Computed values

Mg6Te5Se in C2/m was studied in hybrid DFT (HSE06), where its calculated band gap E_g equals 1.18 eV.

Within DFT (r2SCAN), the (10-14) Pd3Se2 surface in R32, no. 155 is found to have a work function Φ of 5.20 eV.

Bi2Te3-type In2Te3 in R-3m, no. 166 was studied in r2SCAN+rVV10, where its shear modulus μ equals 17 GPa and its elastic modulus (E) equals 43 GPa.

MgPd2Si in Pnma, no. 62 was studied in r2SCAN+rVV10, where its spin polarization of the current (negative for minority spin) equals 0.00 %, its rms electron velocity at the Fermi level equals 5.30 10⁵ m/s, its minimum plasma frequency over all directions equals 4.08 eV, its resistivity scaling figure of merit ρ_0 × λ equals 15.9 10⁻¹⁶ Ω m², its ρλ figure of merit along the optimum axis equals 14.9 10⁻¹⁶ Ω m² and its product of bulk resistivity and mean free path along the least favourable axis equals 16.5 10⁻¹⁶ Ω m².

DyO(NO3) in Aem2, no. 39 was studied in hybrid DFT (HSE06), where its mass density equals 4.74 g/cm³ and its E_hull (compound itself excluded from the hull) equals 12 meV atom⁻¹.

Within r2SCAN+rVV10, Rb2Sn2O3 in Pnma, no. 62 is found to have a calculated band gap E_g of 2.76 eV.

K2ZnTe2 in Ibam, no. 72 was studied in r2SCAN+rVV10, harmonic, where its lowest r2SCAN phonon frequency at zone-boundary points q = G/2 (negative if imaginary) equals 17 cm^-1, its r2SCAN wavenumber of the highest optical mode at Γ excluding the non-analytical term equals 190 cm^-1, its r2SCAN-calculated lowest optical vibrational frequency at Γ (minus sign for imaginary modes) equals 50 cm^-1, its avg. phonon freq. (DFT, r2SCAN) equals 103 cm^-1, its E_ZPE (r2SCAN) equals 19.1 meV atom⁻¹ and its r2SCAN ratio of the top to the bottom of the first phonon gap (1 if gapless) equals 1.

Within DFT (r2SCAN), monazite-type LaAsO4 in P21/c is found to have an E_f of -2.61 eV per atom. Experimentally, it has a formation enthalpy of -1556.9 kJ/mol, or -2.6894 eV/atom (298 K).

Sc2NiGa8 in P4/mmm, no. 123 was studied in DFT (r2SCAN), where its V/N equals 16.3 A^3/atom.

Within r2SCAN+rVV10, with independent particles, CsCdIn3 in I4mm, no. 107 is found to have a film extinction coefficient at 193 nm of 1.39 and a film refractive index at 193 nm of 0.50.

HfZr2N4 in Pnma, no. 62 (wavelength: 430, thickness: 500, diameter: 20, bias: 1.2, gap: HSE06, bands: semilocal) was studied in AMSET (on r2SCAN's bands), where its electron drift mobility in the photodiode equals 27.3 cm²/(V s) and its hole mobility in the photodiode equals 68.3 cm²/(V s).

Cu6ZnFe2Sn3S12 in I-4, no. 82 was studied in DFT (r2SCAN) (remark: without scattering by spins), where its lattice thermal conductivity along the a axis at 300 K from the Boltzmann transport equation with r2SCAN equals 8.14 W/m-K, its lattice thermal cond. κ_latt ∥ b (T = 300 K, r2SCAN, Boltzmann eq.) equals 8.14 W/m-K, its κ_L,c(300 K) from DFT (r2SCAN) + phonon BTE equals 7.08 W/m-K, its isotopically pure average lattice thermal conductivity at 300 K (r2SCAN, BTE) equals 7.86 W/m-K and its phonon thermal conductivity κ_ph in the direction where it is highest, from the Boltzmann equation with r2SCAN at 300 K equals 8.14 W/m-K.

Within r2SCAN+rVV10, W5N6 in P63/mcm, no. 193 is found to have a bulk modulus of 360 GPa.

CuAl3Sb2Se2 in P-4m2, no. 115 was studied in hybrid DFT (HSE06), where its E_f equals -0.49 eV per atom.

Bi2NiO6 in P42/mnm (temperature: 300) was studied in Boltzmann equation in the hybrid HSE06 (remark: without scattering by spins), where its average κ_L at 300 K (HSE06, BTE) equals 12.45 W/m-K, its smallest principal value of the HSE06 BTE lattice thermal conductivity tensor at 300 K equals 11.99 W/m-K and its κ_ph anisotropy ratio (max/min, 300 K, HSE06-BTE) equals 1.12.

AgCdGaTe3 in C222, no. 21 was studied in DFT (r2SCAN), where its magnetic moment equals 0.00 μB/atom.